DFT results

* SrAgCu2F8 (I-4): r²SCAN m(Ag) -0.28 μ_B
* Li3Y2MnS6 (P-1): r²SCAN m(Mn) 3.77 μ_B
* NaMn<sub>2</sub>Cr<sub>3</sub>S<sub>8</sub> (sodium manganese chromium sulfide) (R3m): r²SCAN m(Cr) 2.73 μ_B
* Ag<sub>2</sub>TiV<sub>2</sub>Se<sub>6</sub> (silver titanium vanadium selenide) (C2/m): r²SCAN m(Ti) 0.15 μ_B, m(V) 1.88 μ_B
* MnFeSi<sub>2</sub> (manganese iron silicide) (P4/mmm): r²SCAN m(Mn) 0.80 μ_B, m(Fe) -0.09 μ_B
* Ti-Cr-Mn compound Ti<sub>4</sub>CrMn<sub>5</sub> (P4/mmm): r²SCAN m(Cr) -2.91 μ_B
* rhombohedral RbTl₂UCl₆ (#146): r2SCAN+U m(U) 2.72 μ_B
* Ti-Cu-Zn compound Ti<sub>2</sub>CuZn<sub>3</sub> (Fmmm): r²SCAN m(Cu) 0.05 μ_B
* Ca<sub>2</sub>CoF<sub>6</sub> (calcium cobalt fluoride) (P2<sub>1</sub>/c): r2SCAN+U m(Co) 2.61 μ_B
* Tl2PbCu(NO2)6 (Fmmm): r²SCAN m(Cu) 0.54 μ_B
* PuI<sub>2</sub>Br<sub>6</sub> (C2/c): r2SCAN+rVV10 m(Pu) 4.05 μ_B
* Rb2CePuSe4 (P2/m): r2SCAN+rVV10 m(Ce) 1.02 μ_B, m(Pu) 4.84 μ_B
* CuBeCr4S8 (F-43m): r²SCAN m(Cu) -0.18 μ_B, m(Be) 0.03 μ_B, m(Cr) 2.69 μ_B
* Ta-Mn-Pd compound TaMnPd<sub>6</sub> (P4/mmm): r²SCAN m(Mn) 4.28 μ_B
* Gd<sub>2</sub>FeCoSi<sub>2</sub> (gadolinium iron cobalt silicide) (P-4m2): r²SCAN m(Gd) 7.14 μ_B, m(Fe) -1.53 μ_B, m(Co) 0.96 μ_B
* Cs2BaUSe4 (P2/m): r2SCAN+rVV10 m(U) 2.02 μ_B
* Li<sub>5</sub>CrBr<sub>2</sub>Cl<sub>6</sub> (Cmmm): r2SCAN+U m(Cr) 2.79 μ_B
* CrSbSe<sub>3</sub> (Pnma): r2SCAN+rVV10 m(Cr) 2.91 μ_B, m(Sb) 0.03 μ_B
* La4ScMg (P4/mmm): r²SCAN m(Sc) 0.73 μ_B, m(Mg) 0.11 μ_B
* Ac<sub>2</sub>PuO<sub>6</sub> (actinium plutonium oxide) (Pnnm): r2SCAN+U m(Pu) 2.03 μ_B
* Ag<sub>3</sub>Mn<sub>3</sub>TiS<sub>8</sub> (silver manganese titanium sulfide) (R-3m): r²SCAN m(Ag) -0.05 μ_B, m(Mn) 3.85 μ_B, m(Ti) 0.21 μ_B
* Cs<sub>3</sub>NpCl<sub>6</sub> (cesium neptunium chloride) (C2/m): r2SCAN+U m(Np) 3.70 μ_B
* La-Mg-Ni compound LaMgNi<sub>10</sub> (Pmmm): r²SCAN m(La) -0.09 μ_B
* ScHf5Fe4 (P4/mmm): r²SCAN m(Sc) 0.69 μ_B